Calculated properties

[r2SCAN] orthorhombic magnesium nickel tantalum oxide (Mg₇NiTa₁₆O₄₈) (Fmmm), (1 1 3) facet: surface energy σ = 1.57 J/m^2